DFT results

1. anti-CdI2-type dititanium monoxide, As incorporated on the Ti sublattice, substitution level 1/18: GGA-PBEsol near-Fermi-level density of states (DOS, window half-width ≈ 0.4 eV) 0.498 states/eV per atom
2. Pb5SSe3Te (I4mm), (100) surface, 8.7 Å film: r2SCAN meta-GGA electron affinity (EA) 3.50 eV
3. (001)-oriented orthorhombic Mg$_5$ZnGa$_6$ surface (Immm, #71), 12.7 Å thick layer: N12 (remark: doubtful) vacuum work function 3.59 eV
4. Mg2CdZn4O7 (R3m), neutral Zn vacancy (site 1 of 4), 42-atom cell, from the pure elements: vdW-DF-cx (remark: doubtful: it includes the strain energy of another functional's geometry) energy of formation 5.81 eV